Co2Fe3 (C2/m); GGA-PBEsol; volume 11.0 Å³ per atom